DFT results

formula & symmetry & case & method & remark & result & expt. \\
\hline
NaLiTe & P-62m & I substituting for Te (next to 6 Li and 3 Na), 1 in 9 & DD-RSH-CAM & - & computed width of the largest electronic gap close to E$_{F}$ 2.302 eV; max. atomic spin moment m$_{s}$ 0.030 μ_B & - \\
spinel Mg$_{2}$GeO$_{4}$ & - & Bi$_{Ge}$, substitution level 1/8 & PBE0-1/3 & doubtful & computed width of the largest electronic gap close to E$_{F}$ 2.815 eV & Mg2GeO4 (spinel, Fd-3m): optical gap = 5.1 eV (film, spectroscopic ellipsometry) \\
LiTiIrSi & F$\bar{4}$3m, no. 216 & - & HSE06 & - & computed width of the largest electronic gap close to E$_{F}$ 1.820 eV; computed occupied-unoccupied gap 1.820 eV & - \\
InGa$_{6}$P$_{5}$As$_{2}$ & R3m, no. 160 & - & PBEsol+D3 & - & computed width of the largest electronic gap close to E$_{F}$ 0.504 eV; computed occupied-unoccupied gap 0.504 eV & - \\
Ba$_{2}$Ca$_{2}$As$_{2}$O & I4/mmm, no. 139 & - & HSE06 & - & computed width of the largest electronic gap close to E$_{F}$ 1.125 eV; computed occupied-unoccupied gap 1.125 eV & - \\
Ga2Al2P3As & Pm & neutral Ga interstitial, 32-atom cell & HSE06 & - & computed width of the largest electronic gap close to E$_{F}$ 1.066 eV; computed occupied-unoccupied gap 0.000 eV & - \\
Hf$_{2}$Zr$_{2}$VS$_{10}$ & C2/m, no. 12 & Ga$_{Zr}$, substitution level 1/4 & HSE06+D3(BJ) & - & computed width of the largest electronic gap close to E$_{F}$ 1.558 eV; computed occupied-unoccupied gap 1.558 eV; total spin moment m$_{s}$ of the cell 1 μ_B; max. atomic spin moment m$_{s}$ 1.053 μ_B & - \\
BaNiO3 (barium nickelate) & P6_3mc, No. 186 & Ir substitutional on Ni (IrNi), 1 in every 6 substituted & HISS & doubtful & computed width of the largest electronic gap close to E$_{F}$ 2.766 eV & - \\